C₄H₁₀Co₂Cs₂O₁₂P₄ (P2₁/c) by r²SCAN+rVV10 → heat of formation -1.35 eV atom⁻¹